An O atom (bonded to 1 In, 1 Ga and 2 Zn; to 1 Ga and 2 Zn without the defect; 3.64 Å from the defect) at an O vacancy (charge 0; the missing O was bonded to 2 In and 2 Zn; nearest metals In at 1.6 Å, In at 1.9 Å, Zn at 2.4 Å, Zn at 3.1 Å and Ga at 3.6 Å) in reduced-density amorphous InGaZnO<sub>4</sub> (ρ = 5.53 g cm⁻³) was studied in DFT-r2SCAN (remark: not checked against measurements; a learned potential made the glass; with the core hole its sign may differ), where its O 1s binding energy shift without final-state effects, relative to the O average in the defect-free film equals 0.86 eV and its O 1s binding energy shift without final-state effects, relative to the same atom in the absence of the defect equals 0.01 eV.